[PBEsol] YScZnIn intermetallic [F-43m], (110) slab, 7.5 Å film: surface energy σ = 1.18 J/m²
[r2SCAN+SOC] (11-20) Bi2AsS surface [R-3m], 6.0 Å film (remark: doubtful: it includes the strain energy of another functional's geometry): surface energy σ = 0.45 J/m²
[TM] SrCaPdGa intermetallic [Amm2], (110) slab, 10.7 Å film (remark: doubtful: it includes the strain energy of another functional's geometry): surface energy σ = 0.84 J/m²
[PBEsol] La2Ni2Ga intermetallic [C2/c], (010) slab, 11.0 Å film: surface energy σ = 1.23 J/m²